DFT results

We ran r2SCAN on ScTiCoIr [F-43m, cubic] and found that its minimum Sc–Co interatomic distance is 2.70 Å, its minimum Ti–Co interatomic distance is 2.70 Å and its minimum Ti–Ir interatomic distance is 2.70 Å.
When RbTlBe2F6 [Imma] is calculated with r2SCAN, the principal component of the electric field gradient at the beryllium site is -0.48 ×10²¹ V/m², the electric field gradient asymmetry η at the beryllium nucleus is 0.84, the Be NQCC (absolute value) is 0.619 MHz and the frequency of the uppermost Be NQR line is 0.343 MHz.
We ran r2SCAN on HfTaCo2Ir2Zn2 [P-4m2, tetragonal] and found that its formation energy is -0.50 eV per atom.
When C3H10Br3NSn [P21, monoclinic] is calculated with r²SCAN+rVV10, the energy above the hull (EAH) is 67 meV atom⁻¹, the cohesive energy per atom is 3.67 eV per atom, the density is 2.87 g/cc and the DFT+SOC formation energy is -0.377 eV per atom.